{"compound": "I4/mcm Fe2B(001) on I41/a ZrGeO4(001)", "method": "r²SCAN+rVV10 with HSE06 band edges", "remark": "this method failed a lab check: a barrier's change between two metals on one substrate", "ΦBn [eV]": 1.94, "ΦBp [eV]": 3.88}
{"compound": "monolayer PtS2 on W(110)", "method": "r²SCAN+rVV10 with HSE06 band edges", "remark": "the sheet didn't stay whole; this method failed a lab check: a barrier's change between two contacts, against spectra", "ΦBn [eV]": 1.34, "ΦBp [eV]": 1.31}
{"compound": "MoS2(0001) [R3m] contacted by CrB4(001) [Pnnm]", "method": "r²SCAN+rVV10 with HSE06 band edges", "remark": "this method failed a lab check: a barrier's change between two metals on one substrate", "ΦBn [eV]": 0.65, "ΦBp [eV]": 0.76}
{"compound": "Hf in place of Ni at the interface of NiSi0.5Ge0.5(10-1) on Si0.5Ge0.5(111)", "system": "1.88×10¹⁴ per cm²", "method": "r2SCAN", "remark": "another sort of site lies lower; a lone dopant may differ; an idealized interface; this method failed its lab check", "ΦBn [eV]": 0.48, "Schottky barrier height for holes [eV]": 0.12}
{"compound": "KAgO(110) [I4/mmm] contacted by YSi(001) [Cmcm]", "method": "r²SCAN+rVV10 with HSE06 band edges", "remark": "this method failed a lab check: a barrier's change between two metals on one substrate", "ΦBn [eV]": 0.23, "ΦBp [eV]": 2.73}
{"compound": "ZrVSi on 3C-SiC(001)", "method": "r²SCAN with HSE06 band edges", "remark": "this method failed its lab check", "ΦBn [eV]": 0.56, "ΦBp [eV]": 1.66}
{"compound": "amorphous Ta0.9Sc0.1O2.4 on monolayer WS2", "method": "r²SCAN with hybrid band edges", "remark": "a learned potential made the glass; this method failed its lab check", "conduction band offset (CBO, Ta0.9Sc0.1O2.4 relative to WS2) [eV]": 0.782, "valence band offset (VBO, barrier for holes) [eV]": 2.702}
{"compound": "MoSSe monolayer (Se side down) in contact with AuAl2(111)", "method": "r²SCAN+rVV10 with HSE06 band edges", "remark": "this method failed a lab check: a barrier's change between two contacts, against spectra", "ΦBn [eV]": 0.747, "ΦBp [eV]": 1.201}
{"compound": "4H-SiC(000-1)/Hf2Si interface", "method": "r²SCAN with HSE06 band edges", "remark": "this method failed its lab check", "ΦBn [eV]": 1.05, "ΦBp [eV]": 2.09}
{"compound": "film of a-In0.7La0.3O1.5 on 4H-SiC", "method": "r²SCAN with hybrid band edges", "remark": "a learned potential made the glass; this method failed a lab check: barrier for electrons", "conduction band offset (CBO, In0.7La0.3O1.5 relative to 4H-SiC) [eV]": -1.782}
{"compound": "TaRu on 3C-SiC(001)", "method": "r²SCAN with HSE06 band edges", "remark": "this method failed its lab check", "ΦBn [eV]": 0.74, "ΦBp [eV]": 1.49}
{"compound": "6H-SiC(0001)/PdSb2 interface", "method": "r²SCAN with HSE06 band edges", "remark": "this method failed its lab check", "ΦBn [eV]": 1.34, "ΦBp [eV]": 1.57}